Computed values

- low-density a-InGaZnO4 model with ρ = 5.24 g·cm⁻³, Ga atom (bonded to 4 O; 3.07 Å from the defect) at an O vacancy (charge +2; the missing O was bonded to 2 Ga and 1 Zn; nearest metals Zn at 2.8 Å, Ga at 3.0 Å, Ga at 3.1 Å, Ga at 3.1 Å and Zn at 3.1 Å): HSE06 on r2SCAN geometries (remark: such values missed their lab check; a learned potential made the glass; includes a lasting rearrangement of the glass) ⁷¹Ga quadrupolar coupling constant C_Q 23.3 MHz